DFT results

CeTeCl in Pnma was studied in r2SCAN+rVV10, where its net magnetization equals 0.00 μ_B/atom.